{"formula": "FeSi-type ruthenium monosilicide", "sg": "P2_13", "case": "Cl_Si defect", "xc": "HSE", "remark": "this charge state isn't settled", "nearest-neighbour Cl–Ru distance, charge state -1 [Å]": 2.23, "displacement of Cl from the lattice site in charge state -1 [Å]": 0.28}